r2SCAN meta-GGA predicts that an In atom (bonded to 5 O; 2.58 Å from the defect) at interstitial H (charge +1; as a hydroxyl; nearest metals In at 2.6 Å, In at 2.8 Å, In at 2.9 Å, In at 2.9 Å and In at 3.1 Å) in amorphous In-Zn oxide (In:Zn = 5:1) (remark: not checked against measurements; a learned potential made the glass; without the cell's charged background, about 0.2 eV higher per unit of positive charge; with the core hole its sign may differ) has an initial-state In 1s core-level shift (CLS) from the mean In binding energy in the defect-free film of 0.38 eV and an initial-state indium 1s core-electron binding energy minus that of the same atom without the defect of 0.18 eV.